Computed values

monoclinic HfO2 [P21/c], Mg on Hf's site next to Si on Hf's site, in its lowest form at each charge by DFT-HSE06 (remark: not checked against measurements) -> relaxation volume (charge -2, Fermi level at the valence band top) 0.9 Å³, relaxation volume (charge -2, Fermi level at the conduction band bottom) 0.8 Å³, slope of the formation energy with tensile biaxial strain in the (001) plane (charge -2, Fermi level at the valence band top) 120 meV/%, slope of the formation energy with tensile strain under uniaxial stress along [100] (charge -2, Fermi level at the valence band top) -11 meV/%